DFT results

[PET-MAD-S 1.6 (machine-learned potential)] monoclinic Au2Rh7La3 (space group C2/m), neutral gold vacancy defect, supercell size: 36 atoms, reference: pure elements: ΔE_f = 1.5 eV
[PET-OMat-S (machine-learned potential)] rhombohedral InAu3Sc4 (space group R-3m), neutral gold vacancy defect (14-fold site), supercell size: 32 atoms, reference: pure elements: ΔE_f = 2.2 eV
[MACE-MPA-0 (machine-learned potential)] orthorhombic Mo2TiWSe8 (space group Imm2), neutral molybdenum vacancy defect, supercell size: 24 atoms, reference: pure elements (remark: doubtful: it includes the strain energy of another functional's geometry): ΔE_f = 3.9 eV
[r2SCAN] monoclinic AgMgF4 (space group P2_1/c), neutral fluorine vacancy defect (3-fold site), supercell size: 24 atoms, reference: pure elements: ΔE_f = 2.1 eV